| crystal | space group | system | method | theoretical energy gap [eV] | lab value |
|---|---|---|---|---|---|
| D019 MoIr3 | - | biaxially strained by -1.5% in the (0001) plane, cell otherwise fixed | EV93 | 0.0 | - |
| Ba3Sr3Ir3Al2Ga | #8 | uniaxially strained by +1.6% along [010] | HSE06 hybrid DFT | 0.0 | - |
| Zr3O | P-31c | - | HSE06 hybrid DFT | 0.0 | - |
| TiPdTe4 | #8 | - | HSE06 hybrid DFT | 0.0 | - |
| Sc2AsSb | #166 | P2/m ordering, 50% unlike pairs | r2SCAN meta-GGA | 0.0 | - |
| CaC4O4 (calcium squarate) | #141 | - | B1WC | 5.4 | - |
| Ba2HgAs2 | #36 | biaxially strained by -2.4% in the (001) plane, cell otherwise fixed | M08-SO | 1.9 | - |
| PuPd | #62 | - | PBEsol+SOC | 0.0 | - |
| SnF4 (tin(IV) fluoride) | #15 | pressure: 2 GPa | HISS | 6.7 | - |
| Mg2Co2Sn | #127 | - | DFT-LDA | 0.0 | - |
| Zr2Pb | #140 | - | r2SCAN meta-GGA | 0.0 | - |
| C40 titanium disilicide | #180 | uniaxially strained by +1.5% along [1-100] | DFT-LDA | 0.0 | unstrained TiSi2 (ε): band gap 0 eV (metallic, no gap) |